Simulation summary

[r2SCAN+SOC] ZrSc₁₇As₆P₉S₃ [P1]: density of states within about 0.4 eV of the Fermi level = 0.231 states/eV per atom
[PBEsol+SOC] B2 IrAl [Pm-3m]: density of states within about 0.4 eV of the Fermi level = 0.355 states/eV per atom